Computed values

## Hf$_{2}$TiTe$_{6}$ in #12
LDA results
density of states within about 0.2 eV of the Fermi level: 0.363 states/eV per atom

## MgHgS2 in R-3m, neutral Mg vacancy, 28-atom cell, from the pure elements
PET-OMAD-S (machine-learned potential) results
formation energy: 5.7 eV

## Cd6SSe5 in Cmmm, (010) surface, 16.8 Å film
r2SCAN results
electron affinity: 5.1 eV

## LiScPdSn in #216, (110) slab, film thickness 6.8 Å
PBEsol results
calculated band gap: 0.0 eV

## Mn$_{2}$ZnO$_{6}$ in #162, (10$\bar{1}$0) slab, film thickness 12.4 Å
PBEsol results
work function: 7.0 eV

## Sc$_{3}$ZnO in #221
r2SCAN results
density of states within about 0.4 eV of the Fermi level: 0.437 states/eV per atom

## IrNiO4 in I41md
LDA results
density of states within about 0.4 eV of the Fermi level: 0.672 states/eV per atom
largest spin moment on one atom: 0.000 μB

## NbW$_{3}$Mo$_{2}$ in #74, (110) slab, film thickness 6.1 Å
HISS results
calculated band gap: 0.0 eV